1. Mo in No. 229, compression ∥ [111], all other σij = 0: r²SCAN small-strain Young's modulus 268 GPa
2. reaction Rh(acac)(CO)2* → Rh(acac)(CO)* + CO* on Rh(111), acac: acetylacetonate: RPBE//rev-vdW-DF2 (remark: this method puts whole depositions too far uphill) energy of reaction with all species adsorbed separately -0.17 eV
3. amorphous phase of In-Ga-Zn-O with 4:2:3 cation stoichiometry, Zn atom (bonded to 5 O; 3.89 Å from the defect) at an O vacancy holding two H (charge 0; as two H on metals; the missing O was bonded to 3 In; nearest metals In at 2.0 Å, In at 2.2 Å, In at 2.3 Å, Ga at 3.0 Å and Zn at 3.1 Å): HSE06 on r2SCAN geometries (remark: such values missed their lab check; a learned potential made the glass) ⁶⁷Zn quadrupolar coupling constant C_Q -14.7 MHz
4. amorphous In-Zn oxide (In:Zn = 1:1), interstitial H (charge 0; as H on metal; nearest metals Zn at 1.7 Å, Zn at 1.8 Å, In at 3.0 Å, In at 3.1 Å and Zn at 3.2 Å): LAK on r2SCAN geometries (remark: not checked against measurements; a learned potential made the glass; the structure isn't a minimum in HSE06; this form is never the stable one in HSE06) rms width of the whole ESR spectrum from In, Ga and H hyperfine coupling 15.3 mT, second-moment width √M2 of the full In, Ga and H ESR hyperfine envelope omitting the nucleus with the largest share of M2 9.4 mT, spin participation ratio (as a fraction of a cell of about 160 atoms) 0.051
5. MgO in Fm-3m, interstitial Na: HSE (remark: a lower state may be missing; this method missed its lab check) most positive stable charge state 1 e, lower limit of the stable charge states 0.00 e
6. interstitial H in a stack of monoclinic HfO2(010) between W(110) electrodes with 5.6 more O per nm², 10.4 Å from the electrode's outer plane at interface 1, in the monoclinic HfO2, 9.4×10¹³ per cm²: LAK (remark: one site in one model; another charge is nearly as low) charge state of the defect when the electrode sets the Fermi level -1 e, electrons donated by the defect to the electrode (Bader) -0.43, charge state of the H atom by Bader charge partitioning -0.56 e
7. isolated system of one neutral scandium atom and one neutral iron atom, lowest-energy state found, with respect to the isolated atoms: scalar-relativistic ωB97M-V (remark: not checked against measurements) two-body interaction energy at 0.5 Å separation 1024.2 eV, two-body interaction energy at 0.6 Å separation 530.8 eV, two-body interaction energy at 0.7 Å separation 282.6 eV, two-body interaction energy at 0.8 Å separation 157.4 eV, two-body interaction energy at 0.9 Å separation 91.02 eV, two-body interaction energy at 1 Å separation 53.37 eV
8. bare Cu(100), ordered monolayer of the phosphonic acid C18H39O3P (R-PO(OH)2 → RPO3H* + ½ H2, R = octadecyl), 5.26 molecules per nm², 2 per cell: rev-vdW-DF2 (remark: not checked against measurements; a proton has passed between the heads, so the equation gives their average form) per-molecule reaction energy ΔEr (from the uncoated surface and gaseous reactant, ΔEr < 0 favorable) -3.18 eV, monolayer formation energy per unit area from the uncoated surface and the gas (negative if favourable) -16.7 eV/nm²
9. gas-phase dissociative ionization e⁻ + IrH(chd) → IrH + chd⁺ + 2 e⁻, chd: 1,3-cyclohexadiene: ωB97M-V//ωB97X-D3(BJ) (remark: not checked against measurements) reaction threshold energy from thermochemistry at 0 K 10.80 eV
10. c-BAs, Na(i), 1E20 defects/cc, defect charge +1, free-carrier scattering off: PBEsol (partly with r2SCAN force constants) + T-matrix and Boltzmann transport (remark: the same calculation in r2SCAN missed its lab check on dopants that give free carriers) average rate of phonon scattering by defects at 1.5 THz 0.16 ns⁻¹, average rate of phonon scattering by defects at 2 THz 0.57 ns⁻¹, average rate of phonon scattering by defects at 3 THz 3.9 ns⁻¹, average rate of phonon scattering by defects at 4 THz 25 ns⁻¹, average rate of phonon scattering by defects at 6 THz 99 ns⁻¹, average rate of phonon scattering by defects at 8 THz 77 ns⁻¹
11. cubic GaAs, O(As)–As(Ga) complex, most stable configuration of each charge state: r²SCAN P_min (q = +1, EF at VBM), lowest principal value of the elastic dipole tensor Pij (P > 0 for expansion) -13.3 eV, elastic dipole tensor, middle principal component, q = +1, EF at VBM, positive if the defect expands the lattice -13.3 eV, highest elastic dipole principal value for the defect with charge +1, Fermi level at the top of the valence band (expansion positive) 5.9 eV
12. [Pt(OH)5(H2O)]- in aqueous media, singlet state, octahedral geometry: ωB97M-V/SMD//B3LYP-D4 with no outer waters orbital energy of the HOMO -9.374 eV, orbital energy of the possibly diffuse LUMO 0.712 eV, continuum solvation energy -351.9 kJ/mol, magnitude of the dipole moment with the center of mass as origin 5.71 D
13. anatase TiO2 in No. 141, Al(Ti), charge 0, spin 1/2, about Cs symmetry, nucleus: O with 3 Ti at 1.92 to 2.00 Å, 2.72 Å from the atom with the most spin, mean of 2 alike: HSE (remark: a lower, rearranged state exists) ¹⁷O isotropic hyperfine coupling constant -8.49 MHz, anisotropic ¹⁷O hyperfine coupling constant b (A∥ = a + 2b) -6.33 MHz, nuclear quadrupole coupling constant of ¹⁷O -1.18 MHz, η 0.76, atomic spin population (Voronoi partitioning) 0.036 electrons, s contribution to the site's PAW-sphere spin magnetisation 0.001 electrons
14. reaction Al(C2H5)(Cp)* → Al(Cp)* + C2H5* on Al/Ni-terminated NiAl(110): harmonic transition-state theory on r2SCAN+rVV10//rev-vdW-DF2 (remark: the same calculation in rev-vdW-DF2 missed its lab check on barriers) log10 of the forward rate constant in s⁻¹ at 200 °C 9.1, log10 of the forward rate constant in s⁻¹ at 300 °C 9.6, log10 of the forward rate constant in s⁻¹ at 400 °C 9.9, log10 kb (s⁻¹ per site, unit coverages) at 300 °C 8.7
15. an isolated pair of neutral Ne and I atoms, lowest electronic state found, head-on collision, by centre-of-mass energy: scalar-relativistic CCSD(T) (remark: not checked against measurements) classical turning point at 1 eV 2.235 Å, classical turning point at 3 eV 1.915 Å, classical turning point at 10 eV 1.555 Å, classical turning point at 30 eV 1.255 Å, classical turning point at 100 eV 0.981 Å, classical turning point at 300 eV 0.746 Å
16. electron-impact ion-pair formation from gas-phase WHF5 giving WF5⁺ and H⁻: PBE0-D3(BJ)//ωB97X-D3(BJ) (remark: not checked against measurements) reaction threshold energy from thermochemistry at 0 K 10.39 eV